With TASK on r²SCAN geometries, we obtain for α-Ga₂O₃ (R-3c) with 1.56 at.% of the Ga sublattice occupied by Ta (6.5×10^20 cm^-3) (neutral dopant array, unrelaxed cell (undoped r2SCAN lattice), site symmetry 1, SOC off) (remark: not checked against measurements; another form is close in energy, and other methods may prefer it; dopant states pin the Fermi level, so the carrier count is an estimate) a shift of the valence band edge on doping (aligned at the host's cores) of -0.028 eV, a spectral weight kept by the valence band edge of 97 %, a share of the valence band edge on Ta of 0.0 %, a spin splitting of the valence band edge (minority minus majority) of 0.001 eV, a shift of the conduction band edge on doping (aligned at the host's cores) of 0.008 eV and a spectral weight kept by the conduction band edge of 99 %.
Calculations on t-ZrO₂:Nd (P42/nmc) with 6.25% Nd on the cation sublattice and 1.56% charge-compensating V_O on the O sublattice (epitaxially strained to the (111) plane of the polar phase at +2% biaxial strain, in its own lowest-energy orientation, single Zr₃₀Nd₂O₆₃ SQS) with r²SCAN+rVV10 (remark: the tetragonal cell is distorted, and is tetragonal only on average) yield a density of 6.010 g/cm³ and an effective polar phonon frequency of 182 cm-1.
Calculations on the etch step (*N)2(*NH)SiF + HF(g) → (*N)2SiF2···*NH2 (HF adding across the Si-N back bond (to *NH), with a neighbouring group of the surface as the proton's relay) on β-Si3N4(0001) with 6.0 NH2 and 6.0 NH per nm² (1.50 nm² cell) with ωB97M-V//r²SCAN+rVV10 (remark: not checked against measurements; other bonds change too) yield a reaction energy (from the separated reactants to the product) of 0.21 eV.
With rev-vdW-DF2, we obtain for cleavage of hydrogen from surface-bound CH₃CHCH₂, with CH₃CCH₂ and H both staying adsorbed, on NiAl(100) terminated by aluminum (remark: this method missed its lab check) an activation barrier from the adsorbed reactant of 1.14 eV and an energy of the transition state relative to the gas-phase reactant of -0.57 eV.
With HSE06 on r²SCAN geometries, we obtain for an extra W atom in amorphous Zr2Al2O7 (mean over cells' lowest sites) (remark: not checked against measurements; a learned potential made the glass) a transition level above valence band (+6/+5) of 2.14 eV, a transition level above valence band (+5/+4) of 2.92 eV, a transition level above valence band (+4/+2) of 3.38 eV and a transition level above valence band (+2/+1) of 3.81 eV.
With LAK ΔSCF on r²SCAN geometries, we obtain for an O atom (neighbours Ga at 1.89 Å (which has 4 O), Ga at 1.90 Å (4 O), Ga at 1.99 Å (4 O), Zn at 2.48 Å (4 O); 2.62 Å from the defect) at an O vacancy (charge +2; the missing O was bonded to 1 Ga and 3 Zn; nearest metals Ga at 2.2 Å, Zn at 2.7 Å, Zn at 2.8 Å, Zn at 2.8 Å and Zn at 3.1 Å) in gallium zinc oxide (amorphous, 1 Ga per 1 Zn) (remark: not checked against measurements; a learned potential made the glass; includes a lasting rearrangement of the glass; without the cell's charged background, about 0.2 eV higher per unit of positive charge) a core-level O 1s binding-energy shift (relative to its element's mean in the defect-free film) of 1.26 eV.
Calculations on cleavage on the (110) plane of BP in F-43m (cut between atomic planes 1.60 Å apart, with B and P outermost on both sides) with r²SCAN (remark: not checked against measurements) yield a relaxed work of separation (both faces together, in the 1×1 cell) of 4.16 J/m², a rigid work of separation (both faces together, unrelaxed) of 6.02 J/m², a peak traction (in rigid separation) of 45.7 GPa, an opening at the peak traction of 0.6 Å and a rigid work of separation per broken bond of 2.73 eV.
Calculations on an O atom (bonded to 3 In; 3.92 Å from the defect) at interstitial H (charge +1; as a hydroxyl; nearest metals In at 2.6 Å, In at 2.6 Å, In at 2.9 Å, In at 3.4 Å and In at 3.5 Å) in indium zinc oxide (amorphous, 2 In per 1 Zn) with r²SCAN (remark: not checked against measurements; a learned potential made the glass; without the cell's charged background, about 0.2 eV higher per unit of positive charge; with the core hole its sign may differ) yield an initial-state O 1s binding-energy shift (relative to its element's mean in the defect-free film) of -0.20 eV and an initial-state O 1s binding-energy shift (relative to the same atom without the defect) of 0.00 eV.
Calculations on a Zn atom (bonded to 4 O; 3.25 Å from the defect) at an O vacancy holding one H (charge +1; as H on metal; the missing O was bonded to 4 Zn; nearest metals Zn at 1.7 Å, Zn at 2.0 Å, Zn at 2.2 Å, Zn at 2.7 Å and Zn at 3.2 Å) in gallium zinc oxide (amorphous, 1 Ga per 2 Zn) with HSE06 on r²SCAN geometries (remark: such values missed their lab check; a learned potential made the glass) yield a quadrupole coupling C_Q of ⁶⁷Zn of 25.6 MHz.
With GGA-PBEsol, we obtain for Mo at the Σ9 (221)[1-10] symmetric tilt grain boundary in fcc Rh (one solute atom per 0.87 nm²) (remark: only its sign in r2SCAN was checked against measurements) a Rice-Wang change in the work of separation per solute atom (negative if embrittling) (solute at its most stable site on either fracture surface) of -0.21 eV.
With harmonic transition-state theory on optB88-vdW//rev-vdW-DF2, we obtain for the reaction of adsorbed Al(CH₃)₃Cl with adsorbed MoCl₄ to form adsorbed Al(CH₃)₂Cl and Mo(CH₃)Cl₄ on Mo(111) (remark: the same calculation in rev-vdW-DF2 missed its lab check on barriers; the path may rise further; the barrier may be far too high, as the path may not begin at the reactant's lowest pose; only an estimate, as no saddle converged; further bonds break past the saddle) a log10 of the forward rate constant in s⁻¹ (200 °C, per site at unit coverages) of 6.6, a log10 of the forward rate constant in s⁻¹ (300 °C, per site at unit coverages) of 7.6, a log10 of the forward rate constant in s⁻¹ (400 °C, per site at unit coverages) of 8.2 and a log10 of the backward rate constant in s⁻¹ (300 °C, per site at unit coverages) of -2.5.
Calculations on an O atom (bonded to 3 Al at 1.77 to 1.80 Å; 2.5 Å from the defect's centre; 3.7 Å into the amorphous Al2O3 from the interface) at interstitial O (charge -2; 2.8 Å into the amorphous Al2O3 from the interface) in a stack of amorphous Al₂O₃ film on amorphous InGa₃Zn₂O₈ with PBEsol ΔSCF on HSE06 geometries (remark: atoms' shifts narrowly missed their lab check; one small model of the interface; includes a wider rearrangement of the stack) yield a core-level O 1s binding-energy shift (relative to the same atom without the defect) of -0.90 eV, an initial-state part of the O 1s shift (relative to the same atom without the defect) of -1.10 eV and a final-state (screening) part of the O 1s shift (relative to the same atom without the defect) of 0.20 eV.
With r²SCAN, we obtain for an In atom (bonded to 5 O; 3.63 Å from the defect) at an O vacancy (charge +2; the missing O was bonded to 4 In; nearest metals In at 2.2 Å, In at 2.3 Å, In at 2.4 Å, In at 2.8 Å and Zn at 3.2 Å) in indium zinc oxide (amorphous, 1 In per 1 Zn) (remark: such values missed their lab check, which had only other elements; a learned potential made the glass) a quadrupole coupling C_Q of ¹¹⁵In of 316 MHz and a field-gradient asymmetry η of 0.65.
Calculations on the reaction Al-O + NH3 → Al-NH2 + H-O of one molecule with one Al-O bond in vitreous Al₃O₃N (at one 1.78 Å bond picked for a low transition state and for a low product, with the attacked Al bonded to 4 O and 1 N, and the leaving O to 3 Al at angles of 131° and 134° to the bond) with PBE0-D3(BJ) on r²SCAN+rVV10 geometries (remark: barely checked against measurements; a learned potential made the glass; other bonds change too; probably about 0.2 eV too low, to judge by coupled cluster on molecules; the search is unsure in glasses with a metal; the attacked bond doesn't fully break) yield a transition-state energy (relative to the free gas and the empty glass) of 0.96 eV.
Calculations on Ti occupying a lattice site of Si with additional H near the interface between a film of Si₄O₅N₂ and its Si(001) substrate (3.1 Å deep in Si, measured from interface 1) with r²SCAN (remark: one site in one model; not checked against measurements) yield a binding energy (positive if bound) relative to interstitial H 5.5 Å into the Si (Fermi level at mid-gap of Si) of 1.04 eV and a binding energy (positive if bound) relative to interstitial H 5.5 Å into the Si (Fermi level at the CBM of Si) of 1.22 eV.
Calculations on an N atom (bonded to 2 C and Hf) of intact adsorbed HfCp(NMe2)3 on clean Ta(110) (θ = 0.81 nm⁻²) with PBEsol ΔSCF on r²SCAN+rVV10 geometries (remark: its lab check passed, but had no case like this; partly dissociated, with a bond stretched by over 18%; the hole is probably overscreened in this small cell; a charge-transfer final state, so the main line may lie higher) yield a core-level N 1s binding energy (from the Fermi level, calibrated to one measured line) of 398.41 eV.
With ωB97M-V/SMD//B3LYP-D4 with 12 explicit outer waters and a learned potential's vibrations, we obtain for the aqueous conversion of [Ce(H2PO4)(OH)(H2O)6]²⁺ (square antiprismatic, singlet, ligand bound by 1 phosphoryl O, protonated at phosphoryl O ×2) to [Ce(H2PO4)(OH)(H2O)6]²⁺ (dodecahedral, singlet, ligand bound by 1 phosphoryl O, protonated at phosphoryl O ×2) (ligand, in any protonation state: phosphate) (remark: not checked against measurements; unsure by about 10 kJ/mol) a standard Gibbs energy change at 25 °C of 7.0 kJ/mol.
Calculations on Br + SiH(CH₃)₃ → HBr + SiH(CH₂)(CH₃)₂ (abstraction, gas phase) with ωB97X-D3(BJ) yield a reaction entropy at 298 K and 1 bar of 42.0 J/(mol K) and a zero-point contribution to the reaction enthalpy of -20.2 kJ/mol.
With harmonic transition-state theory on rev-vdW-DF2, we obtain for Si₂Cl₆(ads) → SiCl₂SiCl₃(ads) + Cl(ads) on Si-terminated IrSi(011), axes b < a < c, at an P precoverage of 10.2 nm⁻² (1.57 nm² of surface per periodic cell) (remark: this method missed its lab check on clean surfaces' barriers; the surface itself rearranges; the layer rearranges into a higher form than its reference, and a lower one may exist; an adsorbed state may be short-lived; the saddle has no imaginary mode on a rigid slab; DFT didn't follow the whole path) a log10 of the backward rate constant in s⁻¹ (300 °C, per site at unit coverages) of 8.9.
Calculations on the N_O–V_O pair in alpha-Al₂O₃ (spin state with total moment 1 μB for defect charge +2 and 0 μB for defect charge +1, metastable form of the defect at charge +1) with r²SCAN + one-dimensional multiphonon theory with HSE06 coupling (remark: depends on where the coupling is taken; such values missed their lab check badly, and real capture can be far faster) yield a direct multiphonon capture cross-section at 300 K (hole capture at charge +1) of 8.6e-18 cm².
Calculations on the gas-phase reaction Rh(hfac)(CO)₂ + HI → RhH(hfac)I(CO)₂ (hfac: hexafluoroacetylacetonate) with ωB97X-D3(BJ) yield a Hirshfeld charge on the Rh in the product of 0.36 e.
With ωB97M-V/C-PCM//B3LYP-D4, we obtain for Si–N bond cleavage by aqueous OH⁻ in the silicon nitride cluster model SiF₃-NHSiH₃ (2 additional explicit water molecules, 1 M etchant, associative mechanism) (remark: this method missed its lab check; ωB97M-V's Si-N barriers are far below those from measured etch rates) a Gibbs energy barrier at 25 °C (largest rise from the reactants or any minimum reached first) of 64.0 kJ/mol and a log10 of the Eyring rate per bond in s⁻¹ (25 °C, 1 mol/L of etchant) of 1.6.
With r²SCAN, we obtain for a near-interface H interstitial at Al₂SiO₅ on GaN(0001) (at 2.8 Å from interface 2 into amorphous Al₂SiO₅ (GaN (0001̄), N face, against Al₂SiO₅), q = +1: bonded to 1 O, q = -1: bonded to 1 Al, EF at the VBM of GaN, relative to the isolated H₂ molecule) (remark: one site in one model; not checked against measurements) a formation energy (charge +1) of -1.74 eV and a formation energy (charge 0) of 2.26 eV.
Calculations on the reaction SnH3* + H* → SnH2* + H2(g) (elimination from an adsorbed fragment; the group's H leaves with the other site's H) at the two atoms of one dimer (Si-SnH3 and Si-H) on otherwise passivated Si(001)-(2×1):H surface (calculated in a cell of 2.36 square nanometers) with r²SCAN+rVV10 yield a zero-point correction to the activation barrier of -0.10 eV.